DFT results

triclinic CaPbBi2Mn4Al2O16 (P1)
functional: r2SCAN+U+rVV10
exfoliation energy: 41.3 meV/Å²
exfoliation energy without the dispersion term: 20.3 meV/Å²

Bi2MoO6 (P-421m)
functional: r2SCAN+rVV10
exfoliation energy: 44.0 meV/Å²
exfoliation energy without the dispersion term: 26.0 meV/Å²

monoclinic uranyl sulfate (P21/c)
functional: r2SCAN+rVV10
exfoliation energy: 12.3 meV/Å²
exfoliation energy without the dispersion term: 1.3 meV/Å²

CdI2-type hafnium ditelluride
functional: r2SCAN+rVV10
exfoliation energy: 20.1 meV/Å²
exfoliation energy without the dispersion term: 4.7 meV/Å²